Calculated properties

## BeCs4As2 in R-3m, No. 166
GAM results
remark: doubtful
relative permittivity εr (electronic contribution, averaged over directions): 5.241
zero-frequency electronic refractive index (directional average): 2.289

## SnSrLi2TeSe3 in Cm, No. 8
PBEsol results
remark: doubtful
relative permittivity εr (electronic contribution, averaged over directions): 6.990
zero-frequency electronic refractive index (directional average): 2.644

## CdF2 in P42/mnm
r2SCAN+D4 results
relative permittivity εr (electronic contribution, averaged over directions): 2.424
zero-frequency electronic refractive index (directional average): 1.557
optical anisotropy Δn (ne − no): 0.040
observed: CdF2 (Fm-3m): refractive index 1.53 (at 5500 nm); CdF2 (fluorite, Fm-3m): electronic permittivity 2.4

## CdBa2B2O6 in C2/m, No. 12, under uniaxial strain of +3% in the [010] direction
AM05 results
relative permittivity εr (electronic contribution, averaged over directions): 3.606
zero-frequency electronic refractive index (directional average): 1.899

## Mg2Bi2O7 in C2/m, on the lattice of Mg2V2O7
PBEsol results
remark: doubtful
relative permittivity εr (electronic contribution, averaged over directions): 5.897
zero-frequency electronic refractive index (directional average): 2.428

## CdMg2O3 in P-3m1, No. 164
r2SCAN results
relative permittivity εr (electronic contribution, averaged over directions): 3.776
zero-frequency electronic refractive index (directional average): 1.943
optical anisotropy Δn (ne − no): 0.018

## TaInO4 in I4_1/a, No. 88
r2SCAN+D3(BJ) results
relative permittivity εr (electronic contribution, averaged over directions): 4.719
zero-frequency electronic refractive index (directional average): 2.172
optical anisotropy Δn (ne − no): -0.091

## Cs4H4TeSSe2 in Cm, No. 8
r2SCAN results
relative permittivity εr (electronic contribution, averaged over directions): 2.868
zero-frequency electronic refractive index (directional average): 1.694

## VCu2KO4 in I-42m, No. 121
PBEsol results
remark: doubtful
relative permittivity εr (electronic contribution, averaged over directions): 9.005
zero-frequency electronic refractive index (directional average): 3.001

## AlPOTe3 in P1, No. 1
r2SCAN+D3(BJ) results
remark: doubtful
relative permittivity εr (electronic contribution, averaged over directions): 7.372
zero-frequency electronic refractive index (directional average): 2.715

## NiBaO3 in P6_3mc, No. 186, biaxially strained by +2% in the (0001) plane
PBEsol results
remark: doubtful
relative permittivity εr (electronic contribution, averaged over directions): 6.156
zero-frequency electronic refractive index (directional average): 2.481

## chalcopyrite AgAlSe2 in I-42d, +1% uniaxial strain along [001]
PBEsol results
remark: doubtful
relative permittivity εr (electronic contribution, averaged over directions): 7.398
zero-frequency electronic refractive index (directional average): 2.720
observed: unstrained AgAlSe2 (chalcopyrite, I-42d): refractive index 2.47